Relaxed structures from a DFT study of Al(CH3)2Cl adsorbed on Al-terminated Al3Ti(110) precovered with 3.6 N(CH3)2 per nm²

They can include metastable forms and reference structures, such as a clean host or a free molecule. Learned potentials proposed many of the starting structures, and made any amorphous part.

A slab (Al67C12ClH36N5Ti18), relaxed in rev-vdW-DF2 with the first 48 atoms held:
139
Lattice="10.842 0 0 -2.7105 12.9145 0 0 0 27.5" pbc="T T F"
Al 1.355 2.152 6
Al 4.066 2.152 6
Al 6.776 2.152 6
Al 9.487 2.152 6
Al -1.355 6.457 6
Al 1.355 6.457 6
Al 4.066 6.457 6
Al 6.776 6.457 6
Al -1.355 10.762 6
Al 1.355 10.762 6
Al 4.066 10.762 6
Al 6.776 10.762 6
Al 0 0 7.355
Ti 2.711 0 7.355
Al 5.421 0 7.355
Ti 8.132 0 7.355
Ti 0 4.305 7.355
Al 2.71 4.305 7.355
Ti 5.421 4.305 7.355
Al 8.132 4.305 7.355
Al 0 8.61 7.355
Ti 2.711 8.61 7.355
Al 5.421 8.61 7.355
Ti 8.131 8.61 7.355
Al 1.355 2.152 8.71
Al 4.066 2.152 8.71
Al 6.776 2.152 8.71
Al 9.487 2.152 8.71
Al -1.355 6.457 8.71
Al 1.355 6.457 8.71
Al 4.066 6.457 8.71
Al 6.776 6.457 8.71
Al -1.355 10.762 8.71
Al 1.355 10.762 8.71
Al 4.066 10.762 8.71
Al 6.776 10.762 8.71
Ti 0 0 10.066
Al 2.711 0 10.066
Ti 5.421 0 10.066
Al 8.132 0 10.066
Al 0 4.305 10.066
Ti 2.71 4.305 10.066
Al 5.421 4.305 10.066
Ti 8.132 4.305 10.066
Ti 0 8.61 10.066
Al 2.711 8.61 10.066
Ti 5.421 8.61 10.066
Al 8.131 8.61 10.066
Al 6.79 10.768 11.339
Al 4.085 2.145 11.36
Al 6.796 2.15 11.42
Al 9.478 2.151 11.367
Al -1.349 6.47 11.391
Al 6.747 6.474 11.399
Al -1.345 10.771 11.403
Al 1.361 10.756 11.353
Al 1.364 2.149 11.463
Al 4.045 6.45 11.493
Al 1.355 6.464 11.485
Al 4.063 10.749 11.456
Ti -0.016 4.28 12.731
Ti 5.42 4.277 12.719
Ti 2.7 8.633 12.744
Ti 8.127 8.636 12.728
Ti 5.445 12.836 12.72
Ti 0.04 12.907 12.775
Al 2.684 4.247 12.933
Al 8.129 4.286 12.903
Al -0.004 8.648 12.878
Al 5.394 8.635 12.897
Al 0.008 0.039 12.967
Al 2.777 12.886 12.969
Al 4.114 2.183 13.949
Al 1.405 10.719 13.932
Al 6.787 10.742 13.934
Al 9.474 2.18 14.031
Al 6.756 2.157 14.107
Al 6.859 6.452 14.051
Al 9.457 6.513 14.052
Al -1.395 10.786 14.126
Al 1.331 2.128 14.338
Al 1.296 6.407 14.355
Al 4.167 6.473 14.362
Al 4.069 10.709 14.484
Al 0.317 12.867 15.414
N 8.159 2.088 15.54
H 5.498 12.89 15.599
N 2.745 6.14 15.704
N 5.753 6.657 15.66
N -0.254 6.768 15.66
H 3.076 4.041 15.804
H 5.787 8.77 15.787
H 0.054 8.868 15.76
H 8.128 4.146 15.974
H 5.694 4.582 16.12
H 2.689 8.213 16.134
H -0.452 4.724 16.16
C 8.2 0.826 16.294
C -0.434 8.069 16.333
C 1.026 2.027 16.365
C 2.729 4.861 16.448
C 6.04 7.897 16.397
H -1.504 8.325 16.431
N 4.112 10.685 16.355
C 8.134 3.19 16.509
Cl -1.221 11.355 16.501
H 0.534 1.076 16.629
H 0.332 2.834 16.646
C 5.901 5.544 16.612
C -0.557 5.708 16.637
H 2.037 10.354 16.639
H 6.202 11.005 16.589
C 2.713 7.255 16.674
H 7.112 7.957 16.668
H 5.161 0.303 16.802
H 1.723 4.612 16.803
H 7.312 0.736 16.944
H 9.105 0.78 16.924
C 4.111 0.602 16.951
H 4.094 1.702 17.029
H 1.911 2.131 17.011
H 6.925 5.527 17.024
H 9.248 5.809 17.012
H 7.233 3.122 17.145
H 9.018 3.146 17.17
C 2.965 10.49 17.221
C 5.286 10.86 17.188
H 3.389 4.913 17.327
H 1.832 7.188 17.328
H 3.603 7.239 17.321
H 5.454 7.941 17.33
H 0.006 8.057 17.345
H 5.218 5.671 17.469
H 0.112 5.765 17.514
H 5.46 9.983 17.844
H 3.76 0.188 17.91
H 3.089 9.604 17.879
H 2.81 11.355 17.895
H 5.184 11.729 17.87

A slab (Al67C12ClH36N5Ti18), relaxed in rev-vdW-DF2 with the first 48 atoms held:
139
Lattice="10.842 0 0 -2.7105 12.9145 0 0 0 27.5" pbc="T T F"
Al 1.355 2.152 6
Al 4.066 2.152 6
Al 6.776 2.152 6
Al 9.487 2.152 6
Al -1.355 6.457 6
Al 1.355 6.457 6
Al 4.066 6.457 6
Al 6.776 6.457 6
Al -1.355 10.762 6
Al 1.355 10.762 6
Al 4.066 10.762 6
Al 6.776 10.762 6
Al 0 0 7.355
Ti 2.711 0 7.355
Al 5.421 0 7.355
Ti 8.132 0 7.355
Ti 0 4.305 7.355
Al 2.71 4.305 7.355
Ti 5.421 4.305 7.355
Al 8.132 4.305 7.355
Al 0 8.61 7.355
Ti 2.711 8.61 7.355
Al 5.421 8.61 7.355
Ti 8.131 8.61 7.355
Al 1.355 2.152 8.71
Al 4.066 2.152 8.71
Al 6.776 2.152 8.71
Al 9.487 2.152 8.71
Al -1.355 6.457 8.71
Al 1.355 6.457 8.71
Al 4.066 6.457 8.71
Al 6.776 6.457 8.71
Al -1.355 10.762 8.71
Al 1.355 10.762 8.71
Al 4.066 10.762 8.71
Al 6.776 10.762 8.71
Ti 0 0 10.066
Al 2.711 0 10.066
Ti 5.421 0 10.066
Al 8.132 0 10.066
Al 0 4.305 10.066
Ti 2.71 4.305 10.066
Al 5.421 4.305 10.066
Ti 8.132 4.305 10.066
Ti 0 8.61 10.066
Al 2.711 8.61 10.066
Ti 5.421 8.61 10.066
Al 8.131 8.61 10.066
Al 1.362 2.158 11.425
Al 4.06 2.159 11.417
Al 6.783 2.16 11.419
Al 9.479 2.16 11.429
Al -1.345 6.465 11.424
Al 1.349 6.465 11.416
Al 4.072 6.468 11.416
Al 6.77 6.468 11.424
Al -1.366 10.765 11.409
Al 1.352 10.763 11.395
Al 4.069 10.764 11.398
Al 6.788 10.766 11.408
Ti 0.001 4.269 12.733
Ti 5.423 4.299 12.712
Ti 8.134 8.582 12.708
Ti 0.007 12.868 12.716
Ti 5.418 12.866 12.721
Ti 2.711 8.608 12.758
Al 2.709 4.298 12.928
Al 8.136 4.322 12.946
Al -0.008 8.609 12.88
Al 5.432 8.615 12.876
Al 8.132 12.906 12.918
Al 5.423 0.012 13.021
Al 1.366 10.748 14.032
Al 4.056 10.749 14.044
Al 1.351 2.149 14.15
Al 4.097 2.204 14.11
Al 6.75 2.212 14.11
Al 1.376 6.486 14.119
Al 4.048 6.493 14.12
Al -1.342 10.77 14.121
Al 6.768 10.767 14.124
Al 9.493 2.159 14.152
Al -1.357 6.525 14.158
Al 6.78 6.529 14.159
N 2.761 2.142 15.619
N 8.084 2.158 15.621
N 0.051 6.584 15.631
N 5.372 6.615 15.63
N 8.136 10.823 15.623
H 2.836 0.024 15.791
H 8.013 0.038 15.794
H 5.313 8.732 15.844
H -0.005 0.02 15.9
H -0.013 4.486 15.949
H 0.124 8.696 15.857
H 8.155 8.717 15.923
H 2.698 4.229 15.987
H 8.145 4.248 15.988
H 5.429 4.522 15.967
C 2.924 0.92 16.423
C 7.923 0.935 16.425
C 2.749 3.283 16.546
C 8.094 3.302 16.548
C 0.033 5.418 16.533
C 5.387 5.459 16.543
C 0.198 7.787 16.469
C 5.231 7.825 16.459
C 8.153 9.646 16.515
C 8.128 12.01 16.498
H 3.924 0.91 16.902
H 6.92 0.925 16.901
H 1.187 7.79 16.967
H 4.243 7.842 16.957
H 1.164 10.81 17.055
H -1.821 12.007 17.147
H 7.238 11.998 17.148
H 2.164 0.878 17.225
H 8.676 0.891 17.231
H 1.878 3.22 17.224
H 8.965 3.24 17.226
H 3.663 3.287 17.167
H 7.18 3.305 17.168
H 0.941 5.404 17.162
H -0.843 5.466 17.206
H 4.479 5.456 17.173
H 6.263 5.511 17.216
H 6.008 7.85 17.242
H -1.789 9.67 17.154
H 7.269 9.655 17.174
H -0.581 7.812 17.25
C 1.237 10.908 18.153
Cl 4.707 10.799 18.355
H 0.332 11.426 18.507
H 1.235 9.884 18.562
Al 2.87 11.851 18.644
H 5.019 1.406 19.119
C 5.695 0.658 19.561
H 6.715 1.068 19.561
H 5.386 0.535 20.613

A slab (Al67C12ClH36N5Ti18), relaxed in rev-vdW-DF2 with the first 48 atoms held:
139
Lattice="10.842 0 0 -2.7105 12.9145 0 0 0 27.5" pbc="T T F"
Al 1.355 2.152 6
Al 4.066 2.152 6
Al 6.776 2.152 6
Al 9.487 2.152 6
Al -1.355 6.457 6
Al 1.355 6.457 6
Al 4.066 6.457 6
Al 6.776 6.457 6
Al -1.355 10.762 6
Al 1.355 10.762 6
Al 4.066 10.762 6
Al 6.776 10.762 6
Al 0 0 7.355
Ti 2.711 0 7.355
Al 5.421 0 7.355
Ti 8.132 0 7.355
Ti 0 4.305 7.355
Al 2.71 4.305 7.355
Ti 5.421 4.305 7.355
Al 8.132 4.305 7.355
Al 0 8.61 7.355
Ti 2.711 8.61 7.355
Al 5.421 8.61 7.355
Ti 8.131 8.61 7.355
Al 1.355 2.152 8.71
Al 4.066 2.152 8.71
Al 6.776 2.152 8.71
Al 9.487 2.152 8.71
Al -1.355 6.457 8.71
Al 1.355 6.457 8.71
Al 4.066 6.457 8.71
Al 6.776 6.457 8.71
Al -1.355 10.762 8.71
Al 1.355 10.762 8.71
Al 4.066 10.762 8.71
Al 6.776 10.762 8.71
Ti 0 0 10.066
Al 2.711 0 10.066
Ti 5.421 0 10.066
Al 8.132 0 10.066
Al 0 4.305 10.066
Ti 2.71 4.305 10.066
Al 5.421 4.305 10.066
Ti 8.132 4.305 10.066
Ti 0 8.61 10.066
Al 2.711 8.61 10.066
Ti 5.421 8.61 10.066
Al 8.131 8.61 10.066
Al 6.76 2.158 11.344
Al 1.373 2.165 11.392
Al 4.054 2.163 11.415
Al 9.475 2.158 11.447
Al 6.783 6.441 11.417
Al -1.334 6.46 11.366
Al 1.347 6.463 11.381
Al 4.071 6.453 11.398
Al -1.366 10.778 11.409
Al 1.363 10.771 11.41
Al 4.06 10.767 11.423
Al 6.776 10.766 11.439
Ti 8.111 0.035 12.735
Ti 0.005 4.243 12.74
Ti 2.713 8.561 12.714
Ti 8.149 8.564 12.713
Ti -0.001 12.885 12.708
Ti 5.427 4.327 12.822
Al 0.003 0.036 12.893
Al 5.393 0.004 12.9
Al 2.69 4.324 12.895
Al 0.015 8.628 12.893
Al 8.169 4.332 13
Al 5.428 8.601 13.05
Al 6.765 2.16 13.923
Al -1.308 6.502 14.032
Al 1.35 2.153 14.101
Al 4.067 2.217 14.095
Al 1.351 6.475 14.066
Al 4.038 6.473 14.126
Al -1.32 10.787 14.092
Al 1.361 10.783 14.129
Al 4.109 10.842 14.112
Al 6.749 10.893 14.135
Al 6.847 6.526 14.173
Al 9.446 2.051 14.418
Al 5.716 4.605 15.538
N 2.72 2.186 15.595
N -0.009 6.503 15.572
N 2.755 10.769 15.591
N 8.163 10.787 15.563
H -0.04 4.398 15.714
H 2.784 8.65 15.705
H 8.16 8.676 15.651
H 2.841 0.087 15.891
H 2.507 4.275 15.851
H 0.062 8.592 15.948
H 7.462 0.664 16.008
H 2.69 12.846 16.009
H -2.619 12.859 16.029
N 9.22 1.784 16.256
C 7.057 6.362 16.313
C 8.064 9.536 16.33
C -0.081 5.274 16.379
H 8.149 6.311 16.433
C 2.898 9.521 16.366
C 2.81 1.014 16.483
C 2.682 3.379 16.456
Cl 4.009 6.329 16.501
H 6.722 7.392 16.495
C 0.045 7.642 16.503
C 2.748 11.889 16.547
C 8.274 11.886 16.535
C 8.179 0.937 16.795
H 3.894 9.463 16.842
H 0.112 2.757 16.931
H 7.092 9.477 16.856
H 3.623 3.497 17.009
H -1.022 5.226 16.956
H 3.718 1.078 17.106
H 5.647 2.5 17.133
H 0.758 5.233 17.094
H 0.95 7.573 17.13
H -1.978 9.485 17.088
H -1.617 11.802 17.091
H 1.942 0.982 17.162
H 1.879 3.292 17.205
C 6.026 3.532 17.182
H 6.646 5.81 17.171
H -0.832 7.633 17.173
H 2.134 9.472 17.161
H 1.88 11.805 17.225
H 3.664 11.878 17.162
H 5.868 12.901 17.207
C 10.086 2.219 17.326
H 7.118 3.473 17.327
H 7.455 11.825 17.27
H 7.63 1.429 17.62
H 10.467 1.363 17.926
H 9.562 2.887 18.044
H 5.594 4.017 18.074

A slab (Al67C12ClH36N5Ti18), relaxed in rev-vdW-DF2 with the first 48 atoms held:
139
Lattice="10.842 0 0 -2.7105 12.9145 0 0 0 27.5" pbc="T T F"
Al 1.355 2.152 6
Al 4.066 2.152 6
Al 6.776 2.152 6
Al 9.487 2.152 6
Al -1.355 6.457 6
Al 1.355 6.457 6
Al 4.066 6.457 6
Al 6.776 6.457 6
Al -1.355 10.762 6
Al 1.355 10.762 6
Al 4.066 10.762 6
Al 6.776 10.762 6
Al 0 0 7.355
Ti 2.711 0 7.355
Al 5.421 0 7.355
Ti 8.132 0 7.355
Ti 0 4.305 7.355
Al 2.71 4.305 7.355
Ti 5.421 4.305 7.355
Al 8.132 4.305 7.355
Al 0 8.61 7.355
Ti 2.711 8.61 7.355
Al 5.421 8.61 7.355
Ti 8.131 8.61 7.355
Al 1.355 2.152 8.71
Al 4.066 2.152 8.71
Al 6.776 2.152 8.71
Al 9.487 2.152 8.71
Al -1.355 6.457 8.71
Al 1.355 6.457 8.71
Al 4.066 6.457 8.71
Al 6.776 6.457 8.71
Al -1.355 10.762 8.71
Al 1.355 10.762 8.71
Al 4.066 10.762 8.71
Al 6.776 10.762 8.71
Ti 0 0 10.066
Al 2.711 0 10.066
Ti 5.421 0 10.066
Al 8.132 0 10.066
Al 0 4.305 10.066
Ti 2.71 4.305 10.066
Al 5.421 4.305 10.066
Ti 8.132 4.305 10.066
Ti 0 8.61 10.066
Al 2.711 8.61 10.066
Ti 5.421 8.61 10.066
Al 8.131 8.61 10.066
Al 1.363 2.158 11.426
Al 4.06 2.159 11.418
Al 6.783 2.16 11.419
Al 9.479 2.159 11.429
Al -1.345 6.464 11.422
Al 1.349 6.464 11.418
Al 4.072 6.467 11.416
Al 6.77 6.468 11.421
Al -1.365 10.765 11.409
Al 1.353 10.763 11.398
Al 4.069 10.764 11.399
Al 6.788 10.766 11.408
Ti 0.002 4.267 12.732
Ti 5.423 4.297 12.71
Ti 8.134 8.58 12.709
Ti 0.007 12.868 12.717
Ti 5.418 12.869 12.72
Ti 2.712 8.608 12.763
Al 2.709 4.298 12.927
Al 8.137 4.317 12.94
Al -0.009 8.61 12.88
Al 5.434 8.613 12.875
Al -2.709 12.907 12.918
Al 5.423 0.013 13.02
Al 1.367 10.748 14.039
Al 4.058 10.752 14.04
Al 4.098 2.205 14.113
Al 6.751 2.212 14.115
Al 1.377 6.491 14.121
Al 4.05 6.492 14.118
Al -1.342 10.77 14.121
Al 6.768 10.771 14.121
Al 1.353 2.149 14.154
Al 9.492 2.157 14.156
Al -1.359 6.516 14.15
Al 6.783 6.518 14.15
N 2.765 2.147 15.62
N 8.083 2.17 15.624
N 0.04 6.579 15.622
N 5.385 6.604 15.621
N 8.133 10.827 15.623
H 2.854 0.03 15.798
H 7.99 0.054 15.815
H 0.075 8.693 15.842
H 5.357 8.72 15.825
H -0.001 0.023 15.902
H 8.136 8.721 15.92
H 2.695 4.235 15.985
H 8.156 4.262 15.974
H 0.007 4.482 15.951
H 5.417 4.512 15.968
C 2.929 0.926 16.431
C 7.922 0.954 16.444
C 5.264 7.817 16.446
C 2.744 3.29 16.546
C 8.105 3.321 16.541
C 0.04 5.417 16.531
C 5.384 5.452 16.541
C 0.156 7.786 16.459
C 8.138 9.649 16.513
C 8.13 12.013 16.5
H 3.922 0.92 16.924
H 6.934 0.954 16.945
H 1.133 7.795 16.977
H 4.281 7.835 16.951
H 0.773 10.887 17.148
H 7.236 12.004 17.147
H 2.157 0.879 17.22
H 8.7 0.909 17.227
H 1.87 3.225 17.218
H 3.654 3.294 17.172
H 7.196 3.332 17.168
H 8.98 3.26 17.214
H 0.946 5.422 17.161
H -0.837 5.457 17.203
H 4.477 5.463 17.171
H 6.261 5.498 17.213
H -0.633 7.798 17.23
H 6.043 7.831 17.228
H -1.811 9.665 17.159
H 7.25 9.664 17.167
H 4.663 10.903 17.159
H -1.823 12.005 17.152
C 0.969 10.792 18.231
C 4.455 10.818 18.241
Al 2.718 9.98 18.534
H 4.475 11.842 18.65
H 0.157 10.198 18.676
H 5.273 10.245 18.703
H 0.927 11.809 18.654
Cl 2.728 8.054 19.466

A slab (Al67C12ClH36N5Ti18), relaxed in rev-vdW-DF2 with the first 48 atoms held:
139
Lattice="10.842 0 0 -2.7105 12.9145 0 0 0 27.5" pbc="T T F"
Al 1.355 2.152 6
Al 4.066 2.152 6
Al 6.776 2.152 6
Al 9.487 2.152 6
Al -1.355 6.457 6
Al 1.355 6.457 6
Al 4.066 6.457 6
Al 6.776 6.457 6
Al -1.355 10.762 6
Al 1.355 10.762 6
Al 4.066 10.762 6
Al 6.776 10.762 6
Al 0 0 7.355
Ti 2.711 0 7.355
Al 5.421 0 7.355
Ti 8.132 0 7.355
Ti 0 4.305 7.355
Al 2.71 4.305 7.355
Ti 5.421 4.305 7.355
Al 8.132 4.305 7.355
Al 0 8.61 7.355
Ti 2.711 8.61 7.355
Al 5.421 8.61 7.355
Ti 8.131 8.61 7.355
Al 1.355 2.152 8.71
Al 4.066 2.152 8.71
Al 6.776 2.152 8.71
Al 9.487 2.152 8.71
Al -1.355 6.457 8.71
Al 1.355 6.457 8.71
Al 4.066 6.457 8.71
Al 6.776 6.457 8.71
Al -1.355 10.762 8.71
Al 1.355 10.762 8.71
Al 4.066 10.762 8.71
Al 6.776 10.762 8.71
Ti 0 0 10.066
Al 2.711 0 10.066
Ti 5.421 0 10.066
Al 8.132 0 10.066
Al 0 4.305 10.066
Ti 2.71 4.305 10.066
Al 5.421 4.305 10.066
Ti 8.132 4.305 10.066
Ti 0 8.61 10.066
Al 2.711 8.61 10.066
Ti 5.421 8.61 10.066
Al 8.131 8.61 10.066
Al 1.364 10.762 11.342
Al 6.793 10.763 11.344
Al 4.08 2.143 11.366
Al 6.795 2.157 11.433
Al 9.473 2.159 11.37
Al 4.033 6.444 11.387
Al -1.346 6.469 11.384
Al -1.345 10.771 11.406
Al 1.356 2.143 11.458
Al 1.346 6.457 11.492
Al 6.763 6.467 11.456
Al 4.072 10.746 11.458
Ti -0.02 4.277 12.724
Ti 5.419 4.302 12.75
Ti 2.697 8.638 12.716
Ti 8.124 8.628 12.739
Ti 5.448 12.842 12.723
Ti 0.04 12.91 12.778
Al 2.665 4.219 12.906
Al 8.134 4.352 12.927
Al -0.003 8.67 12.87
Al 0.009 0.033 12.976
Al 5.393 8.588 12.988
Al 2.779 12.904 12.968
Al 1.402 10.733 13.915
Al 6.784 10.73 13.939
Al 4.118 2.198 13.963
Al 9.478 2.192 14.027
Al 4.107 6.341 14.037
Al 9.451 6.585 14.049
Al 6.753 2.189 14.12
Al -1.394 10.777 14.134
Al 1.337 2.117 14.341
Al 1.354 6.423 14.314
Al 6.773 6.438 14.355
Al 4.066 10.722 14.445
Al 0.323 12.872 15.416
N 8.17 2.088 15.534
N 2.899 6.238 15.589
N -0.158 6.719 15.604
H 5.539 12.884 15.559
H 2.43 4.185 15.831
H 0.341 8.78 15.758
H 2.945 8.333 15.886
H 8.067 4.144 16.03
H -0.394 4.657 15.998
N 6.761 6.609 16.213
H 7.566 8.562 16.196
C 8.225 0.81 16.266
N 4.078 10.695 16.309
C 1.059 2.06 16.375
C 2.908 4.996 16.393
C -0.131 7.991 16.36
C 8.131 3.169 16.53
C -0.427 5.611 16.544
C 3.147 7.413 16.453
H 6.182 10.868 16.542
Cl -1.188 11.33 16.506
H -1.139 8.327 16.632
H 1.99 10.446 16.588
H 0.572 1.114 16.665
H 0.373 2.873 16.658
H 3.925 4.673 16.651
H 5.887 4.752 16.67
H 5.165 0.333 16.799
H 4.197 7.46 16.789
C 4.115 0.628 16.945
H 7.337 0.695 16.911
H 9.129 0.766 16.899
C 7.201 7.801 16.905
H 4.091 1.728 17.01
H 1.955 2.175 17.002
H 9.417 5.723 17.002
C 5.259 10.776 17.141
H 7.253 3.042 17.185
H 9.032 3.143 17.167
C 6.263 5.652 17.174
C 2.924 10.534 17.17
H 2.347 5.146 17.33
H 2.499 7.381 17.343
H 0.453 7.871 17.288
H 0.318 5.588 17.356
H 6.373 8.247 17.488
H 8.006 7.579 17.638
H 5.445 6.076 17.794
H 3.01 9.632 17.811
H 5.367 9.873 17.774
H 5.218 11.636 17.841
H 3.768 0.223 17.91
H 7.055 5.342 17.889
H 2.804 11.393 17.859

A slab (Al67C12ClH36N5Ti18), relaxed in rev-vdW-DF2 with the first 48 atoms held:
139
Lattice="10.842 0 0 -2.7105 12.9145 0 0 0 30" pbc="T T F"
Al 1.355 2.152 6
Al 4.066 2.152 6
Al 6.776 2.152 6
Al 9.487 2.152 6
Al -1.355 6.457 6
Al 1.355 6.457 6
Al 4.066 6.457 6
Al 6.776 6.457 6
Al -1.355 10.762 6
Al 1.355 10.762 6
Al 4.066 10.762 6
Al 6.776 10.762 6
Al 0 0 7.355
Ti 2.711 0 7.355
Al 5.421 0 7.355
Ti 8.132 0 7.355
Ti 0 4.305 7.355
Al 2.71 4.305 7.355
Ti 5.421 4.305 7.355
Al 8.132 4.305 7.355
Al 0 8.61 7.355
Ti 2.711 8.61 7.355
Al 5.421 8.61 7.355
Ti 8.131 8.61 7.355
Al 1.355 2.152 8.71
Al 4.066 2.152 8.71
Al 6.776 2.152 8.71
Al 9.487 2.152 8.71
Al -1.355 6.457 8.71
Al 1.355 6.457 8.71
Al 4.066 6.457 8.71
Al 6.776 6.457 8.71
Al -1.355 10.762 8.71
Al 1.355 10.762 8.71
Al 4.066 10.762 8.71
Al 6.776 10.762 8.71
Ti 0 0 10.066
Al 2.711 0 10.066
Ti 5.421 0 10.066
Al 8.132 0 10.066
Al 0 4.305 10.066
Ti 2.71 4.305 10.066
Al 5.421 4.305 10.066
Ti 8.132 4.305 10.066
Ti 0 8.61 10.066
Al 2.711 8.61 10.066
Ti 5.421 8.61 10.066
Al 8.131 8.61 10.066
Al 4.076 2.149 11.408
Al 6.765 2.149 11.407
Al 1.357 2.151 11.398
Al 9.484 2.151 11.399
Al 6.782 6.447 11.423
Al 9.481 6.448 11.416
Al 1.362 6.451 11.419
Al 4.057 6.45 11.424
Al -1.349 10.756 11.419
Al 1.349 10.757 11.426
Al 4.074 10.754 11.431
Al 6.77 10.754 11.419
Ti 2.705 0.048 12.718
Ti 8.136 0.045 12.719
Ti 5.42 4.332 12.709
Ti 2.71 8.645 12.737
Ti 8.13 8.616 12.716
Ti 0 4.303 12.759
Al 5.421 0.009 12.918
Al 2.72 4.301 12.88
Al 8.122 4.3 12.875
Al 0.002 8.619 12.934
Al 5.416 8.595 12.948
Al 8.131 12.903 13.014
Al 1.345 2.165 14.043
Al 9.496 2.163 14.043
Al 4.054 2.143 14.122
Al 6.786 2.144 14.119
Al -1.336 6.416 14.117
Al 1.335 6.419 14.123
Al -1.385 10.715 14.118
Al 6.802 10.705 14.114
Al 4.069 6.386 14.159
Al 6.776 6.387 14.159
Al 1.357 10.771 14.156
Al 4.062 10.759 14.16
N 5.423 2.087 15.624
N 2.662 6.317 15.635
N 8.186 6.294 15.634
N -0.053 10.781 15.63
N 5.475 10.753 15.631
H 8.223 4.179 15.843
H -0.148 12.901 15.821
H 5.555 12.87 15.827
H 2.602 4.202 15.865
H 5.422 4.191 15.935
H 2.717 12.89 15.893
H 2.715 8.415 15.952
H 8.147 8.387 15.968
H 0.023 8.692 15.985
H 5.407 8.659 15.975
C -0.213 11.998 16.447
C 5.428 0.898 16.494
C 5.417 3.259 16.521
C 2.53 5.113 16.476
C 8.319 5.083 16.462
C 2.676 7.483 16.536
C 8.186 7.451 16.545
C -0.025 9.635 16.55
C 5.463 9.6 16.544
C 5.639 11.968 16.452
H 6.634 11.978 16.939
H 1.55 5.103 16.989
H 9.31 5.057 16.955
H -1.198 12.001 16.954
H 4.539 0.904 17.147
H 6.325 0.904 17.138
H 4.522 3.239 17.166
H 6.306 3.239 17.176
H 3.321 5.092 17.246
H 7.542 5.068 17.246
H 3.555 7.44 17.206
H 7.313 7.407 17.224
H 9.099 7.449 17.169
H 1.77 7.492 17.168
H -0.932 9.626 17.182
H 6.378 9.587 17.163
H 0.855 9.697 17.216
H 4.593 9.657 17.225
H 0.572 12.044 17.225
H 4.871 12.003 17.245
Cl 1.956 2.09 18.685
H 5.057 0.555 19.807
Al 2.703 1.272 20.506
C 4.644 1.141 20.644
H 5.102 2.142 20.573
H -2.008 12.886 21.411
H 4.98 0.681 21.584
C 1.367 0.746 21.825
H 0.722 1.6 22.084
H 1.808 0.356 22.753
